{"formula": "TaN", "sg": "P-6m2", "case": "Hf in solid solution, chemical-potential range limited by precipitation of the pure elements or by vacancies forming spontaneously, without other compounds as competing phases", "xc": "PBEsol on r2SCAN geometries", "remark": "the same calculation in r2SCAN missed its lab check", "activation energy for Ta-vacancy-mediated diffusion at equilibrium under Ta-rich conditions, referenced to the most stable site [eV]": 7.23, "activation energy for Ta-vacancy-mediated diffusion at equilibrium under N-rich conditions, referenced to the most stable site [eV]": 4.56}
{"formula": "TaC", "sg": "Fm-3m", "case": "Na in solid solution, chemical-potential range limited by precipitation of the pure elements or by vacancies forming spontaneously, without other compounds as competing phases", "xc": "PBEsol on r2SCAN geometries", "remark": "the same calculation in r2SCAN missed its lab check", "activation energy for Ta-vacancy-mediated diffusion at equilibrium under Ta-rich conditions, referenced to the most stable site [eV]": 8.92, "activation energy for Ta-vacancy-mediated diffusion at equilibrium under C-rich conditions, referenced to the most stable site [eV]": 8.49}